Simulation summary

[PBEsol ΔSCF on r²SCAN geometries] (001)-oriented monoclinic HfO2 between (001)-oriented Ti3AlC electrodes, O atom (bonded to 3 Hf at 2.01 to 2.22 Å; 2.5 Å from the defect's centre; 4.9 Å into the monoclinic HfO2(001) from the electrode's outer plane) at F on O's site (2.7 Å into the monoclinic HfO2(001) from the electrode's outer plane) in a stack (remark: atoms' shifts narrowly missed their lab check; one small model of the interface; atoms move off their sites; the stack's own moments are left out; the shift's zero is unsure by a few tenths of an eV): BE(O 1s) − mean BE(O 1s in defect-free monoclinic HfO2(001), 3–5.5 Å from the metal) = -0.38 eV, initial-state binding-energy shift ΔE_init of O 1s w.r.t. the site average in pristine m-HfO2(001) at a distance of 3 to 5.5 Å from the metal = -0.44 eV, O 1s core-level shift due to final-state effects, taking as reference the mean line 3 to 5.5 Å from the metal in the defect-free monoclinic HfO2(001) film = 0.06 eV